Calculations on the surface reaction MoNF3(ads) → MoF3(ads) + N(ads) on the Mo/N termination of β-Mo2N(001) with harmonic transition-state theory on rev-vdW-DF2 (remark: this method missed its lab check on barriers) yield a log10 of the rate constant of the forward reaction in s⁻¹ at 200 °C of -6.7, a log10 of the rate constant of the forward reaction in s⁻¹ at 300 °C of -3.1, a log10 of the rate constant of the forward reaction in s⁻¹ at 400 °C of -0.6 and a log10(k_rev/s⁻¹) at 300 °C, per site at unit coverages of 0.2.

With PBE0-D3(BJ)//ωB97X-D3(BJ), we obtain for the gas-phase conversion of RhCl(PF3)2 to Rh(SiH3)(PF3)2 via silylation by Si2H6 with release of SiH3Cl (remark: not checked against measurements; a far lower saddle may exist) a singlet TS enthalpy at 298 K with respect to the isolated reactants (step 2 of 2) of -91.6 kJ/mol.

Calculations on the reaction Si-O + HF → Si-F + H-O of one molecule with one Si-O bond in H-containing amorphous SiOCN (11 at.% H, simulated as Si40O40N18C10H14) (at one 1.63 Å bond picked for a low transition state, with the attacked Si bonded to 4 O, and the leaving O to 2 Si at an angle of 144° to the bond, with the molecule beside it, before it reacts) with r2SCAN+rVV10 (remark: the glass is a bond-switching model) yield a Si(attacked)–O(leaving) distance of 1.63 Å, a r(Si_attacked–F_molecule) of 3.68 Å, an interatomic distance between the reacting molecule's F and the migrating H of 0.95 Å and a distance of the transferred hydrogen atom from the leaving oxygen atom of 2.78 Å.

Calculations on attack by HF(aq) on the SiON model cluster Si(OSiH3)3-NHSiH3 with rupture of the Si–N bond (3 further explicit waters, etchant at 1 mol/L, associative path) with ωB97M-V/SMD//B3LYP-D4 (remark: this method missed its lab check) yield a Gibbs free energy of association of the separated reactants into the reactant complex at 25 °C of 30.5 kJ/mol, a G_rel of the Si–F bond-forming, H-transfer transition state TS1 (25 °C, zero at separated reactants) of 57.9 kJ/mol, a ΔG for forming the first intermediate, an adduct, from the separate reactants at 25 °C of 51.9 kJ/mol, a ΔG of TS2 vs. separated reactants (H transfer, 25 °C) of 52.4 kJ/mol, a relative Gibbs energy of the adduct INT2 (25 °C, separated reactants as zero) of -3.1 kJ/mol and a Gibbs free energy change from the isolated reactants to transition state 3 (silicon–nitrogen bond scission) at 25 °C of 14.4 kJ/mol.

Calculations on the band of the Si-H stretch of SiH bonded to three C (one mode per cell) at the reacting site before the step SiH3(g) + H* → SiH4(g) (at a surface Si atom) on H-covered 4H-SiC(0001) (1.0 nm² cell) with rev-vdW-DF2 (remark: not checked against measurements) yield an infrared intensity per cell for polarization perpendicular to the surface of 15 km/mol.

With rev-vdW-DF2, we obtain for SiF3N(CH3)2 adsorbed on the (131) surface of C54-phase TiSi2 with mixed Si/Ti termination (lattice parameters a < b < c) a minimum adsorbate–surface N–Ti distance of 2.38 Å, a C–N bond distance in the adsorbate of 1.50 Å, a N–Si bond distance in the adsorbate of 1.75 Å and a d_max(Si-F) within the adsorbate of 1.59 Å.

Calculations on the Ga-Ga pair (Ga_Si–Ga_Si) in diamond cubic Si (in its lowest form at each charge) with DD-r2SCAN (remark: the pair may not be bound) yield a (2−/−) CTL above the VBM of 0.87 eV, a pressure coefficient of ε(-1/-2) − E_V of -5 meV/GPa and a rate of change with pressure of E_C − E_T for the (-1/-2) level of -12 meV/GPa.

Calculations on the band of the skeletal bend at N bonded to two C and Hf (mixed with the skeletal bend at Hf bonded to two N and two O; 2 modes per cell) at the reacting site after the step O-H* + O-Hf(NEtMe)3* → (O)2Hf(NEtMe)2* + HNEtMe (earlier: Hf(NEtMe)4 binds at O-H and loses NEtMe as HNEtMe) on SiO2 (amorphous, surface OH: 4.1 nm⁻²) (1.5 nm² cell) with rev-vdW-DF2 (remark: such values missed their lab check in r2SCAN+rVV10; one small patch, and a learned potential made the glass; the product may have lower forms) yield an intensity-weighted ⟨ν̃_harm⟩ of 421 cm⁻¹.

With r2SCAN meta-GGA, we obtain for an O atom (bonded to 4 Zn; 3.73 Å from the defect) at interstitial H (charge -1; as H on metal; nearest metals Zn at 1.6 Å, Zn at 2.7 Å, Zn at 2.8 Å, Zn at 3.0 Å and Zn at 3.2 Å) in amorphous GaZnO_x (Ga/Zn = 1/5) (remark: such values missed their lab check; a learned potential made the glass; usually not the lowest form at this charge; includes a lasting rearrangement of the glass) a ¹⁷O quadrupole coupling C_Q (eQV_zz/h) of 0.85 MHz and an electric-field-gradient (EFG) asymmetry η of 0.84.

Calculations on the reaction Si-N + H2 → Si-H + H-N of one molecule with one Si-N bond in SiN:H (amorphous, H content 20 at.%, model Si44N62H26) (at one 1.75 Å bond picked for a low transition state, with the attacked Si bonded to 4 N, and the leaving N to 3 Si at angles of 116° and 133° to the bond, at the transition state) with r2SCAN+rVV10 (remark: the glass is a bond-switching model; other bonds change too; the attacked bond doesn't fully break) yield a q_Bader(attacked Si) of 3.07 e, a Bader charge on the leaving N atom of -2.16 e, a Bader charge on the attacking H atom of the molecule of -0.46 e and a Bader effective charge of the H atom that undergoes transfer of 0.30 e.

With LAK on r2SCAN geometries, we obtain for an In atom (neighbours O at 2.07, 2.07, 2.08, 2.17 and 2.38 Å; nearest metal In at 3.20 Å; 3.88 Å from the defect) at interstitial H (charge 0; as H on metal; nearest metals Zn at 1.7 Å, Zn at 2.0 Å, Ga at 2.7 Å, Zn at 2.9 Å and In at 3.2 Å) in a-InGaZnO4 (remark: a learned potential made the glass; this form is never the stable one in HSE06) a local s spin magnetization inside the PAW sphere of -0.001 electrons, an atomic p spin population (PAW sphere) of -0.001 electrons and a d contribution to the atomic spin moment inside the PAW sphere of 0.000 electrons.

With optB88-vdW//rev-vdW-DF2, we obtain for the surface reaction CH3C(CH2)CH3_ads → CH3C(CH)CH3_ads + H_ads on single-crystal Ru(0001) (remark: not checked against measurements) a reaction energy at infinite separation of the adsorbed species of -0.31 eV.

Calculations on an O atom (bonded to 1 In and 2 Ga; 2.80 Å from the defect) at interstitial H (charge -1; as H on metal; nearest metals In at 1.8 Å, In at 2.0 Å, Ga at 2.8 Å, In at 3.0 Å and Ga at 3.1 Å) in amorphous InGaO_x (In/Ga = 3/1) with LAK on r2SCAN geometries (remark: such values missed their lab check; a learned potential made the glass; usually not the lowest form at this charge) yield a ¹⁷O quadrupole coupling C_Q (eQV_zz/h) of 5.33 MHz.

Calculations on Nb_i in amorphous TaN (relaxed from the largest voids, mean over sites) with RPBE on r2SCAN geometries (remark: not checked against measurements; a learned potential made the glass) yield an incorporation energy with respect to bulk Nb of 0.43 eV.

Calculations on gaseous Mo(CO)4(PF3) (name: tetracarbonyl(trifluorophosphine)molybdenum) with ωB97X-D3(BJ) yield a vibrational zero-point energy of 1.201 eV.

Calculations on H2S adsorbed on hydroxylated bixbyite In2O3(111), with 3.4 bridging OH per nm² (coverage 0.56 per nm², intact) with RPBE-D3//r2SCAN+rVV10 (remark: not checked against measurements; at best metastable, as a reacted form is lower in r2SCAN+rVV10) yield a binding energy to the surface (negative if bound) of -0.57 eV.